We ran HISS+SOC on a (10-10)-oriented film of ZnRhY (slab thickness of about 12 Å, indexed in the ordered cell, Rh atoms nearest the surface replaced with Co) and found that its work function is 3.01 eV.
We ran DFT-HSE06 on tetragonal AgCsCl2 and found that its formation enthalpy is -1.36 eV per atom.